DFT results

| formula | space group | case | method | remark | result |
|---|---|---|---|---|---|
| Fr2AgAuCl6 | I4/mmm | - | HISS | - | calculated lowest direct bandgap 2.369 eV; mh* (harmonic average over directions) 0.674 m_0 |
| ordered W0.25Mo0.75S0.5Te1.5 | Imm2, No. 44 | neutral tungsten interstitial, supercell size: 24 atoms, reference: pure elements | rVV10 | doubtful: the cells may differ in a second way, such as a distortion that only some of them made, so their differences needn't come from the stated change | energy of formation 4.0 eV |
| Ni5Si | P-62m | - | DFT-PBEsol | - | density of states within about 0.2 eV of the Fermi energy 1.251 states/eV per atom; Voigt–Reuss–Hill shear modulus 78.56 GPa; Young's modulus (Voigt–Reuss–Hill average) 212.5 GPa; C11 360.5 GPa; C12 203.2 GPa; C13 155.3 GPa |
| Ba2P7Br | P21/m | neutral P vacancy (site 5 of 5), 40-atom cell | DFT-PBEsol | - | net spin magnetization integrated over the cell 0.999 μ_B; highest spin magnetic moment among all atomic sites 0.134 μ_B |
| Ir2HfSc2(11-20) slab | P-3m1, No. 164 | 4.5 Å thick layer | optB88-vdW | - | density of states within about 0.2 eV of the Fermi energy 1.014 states/eV per atom |
| corundum-type In2O3 | R-3c, No. 167 | rhenium replacing indium, 1 out of 16 | DFT-PBEsol | doubtful: the moment doesn't fit the electron count, so bands are partly filled on this k-mesh | net spin magnetization integrated over the cell 2.958 μ_B; highest spin magnetic moment among all atomic sites 1.587 μ_B |
| Ni8Fe3(110) slab | C2/m, No. 12 | 9.5 Å thick layer | HSE12s | - | calculated band-gap energy 0.0 eV |
| Zn4Ca3(010) slab | Immm, No. 71 | 6.6 Å thick layer | DFT-PBEsol | - | work function Φ 3.1 eV |
| Al3NiY3 | P-1, No. 2 | neutral nickel interstitial, cell size N_atoms = 28 | DFT-r2SCAN | - | maximum displacement of a host atom from its unrelaxed position 0.488 Å |
| orthorhombic BeSiN2 | Pna21, No. 33 | arsenic replacing silicon, 1 out of 8 | DFT-HSE06 | - | lattice constant a 5.013 Å; unit-cell edge length b 5.735 Å; unit-cell parameter c 4.701 Å; average distance from the dopant site to its 4 nearest neighbors 1.899 Å; change in cell volume per atom 1.995 % |
| CuLaS2(11-20) slab | P3m1, No. 156 | 10.1 Å thick layer | r2SCAN+rVV10 | - | electron affinity 2.4 eV |
| Ti3Ag2 | I4/mmm | neutral Ti-on-Ag antisite, 25-atom cell, Ag-rich | MACE-MPA-0 (machine-learned potential) | doubtful: it relaxed to a cell whose proportions differ from the given one's by over 8% | energy of formation 0.5 eV |
| Sb2Te5 | - | 2D slab | SOGGA | - | ionization potential 5.0 eV |
| Al4CrHf | Pmma, No. 51 | neutral nitrogen interstitial defect, cell size N_atoms = 24 | r2SCAN+rVV10 | - | density of states within about 0.4 eV of the Fermi energy 0.395 states/eV per atom; spin polarisation in the vicinity of the Fermi level -21.55 %; net spin magnetization integrated over the cell 5.966 μ_B; highest spin magnetic moment among all atomic sites 1.706 μ_B |
| CuAuY2Si2 | P-6m2, No. 187 | zinc replacing copper, 1 out of 4 | r2SCAN+rVV10 | - | density of states within about 0.4 eV of the Fermi energy 0.447 states/eV per atom |
| Zn2HgCd3Se6 | Cm, No. 8 | neutral selenium-site vacancy (next to 2 Cd and 2 Zn), supercell size: 36 atoms, reference: pure elements | DFT-HSE06 | - | energy of formation 2.9 eV |